ordered Sn0.5Ge0.5Si2C2 [Cm, no. 8], ε_biax = -2.4% in the (010) plane by DFT (PBEsol) => density of states within about 0.2 eV of the Fermi energy 0.078 states/eV per atom, energy difference ΔE with respect to the unstrained lattice 19.29 meV atom⁻¹, average of the two in-plane principal stresses (tension taken as positive) -9.812 GPa
InCuGe2O6 [R3, no. 146] by DFT (r2SCAN) => density of states within about 0.2 eV of the Fermi energy 0.438 states/eV per atom
SnWTe4 [Cm, no. 8] by DFT (r2SCAN) => density of states within about 0.2 eV of the Fermi energy 0.483 states/eV per atom
Y2RuZnC [P4/mmm], -2% biaxial strain in the (100) plane by DFT (r2SCAN) => density of states within about 0.2 eV of the Fermi energy 0.272 states/eV per atom, energy difference ΔE with respect to the unstrained lattice 17.43 meV atom⁻¹, average of the two in-plane principal stresses (tension taken as positive) -7.685 GPa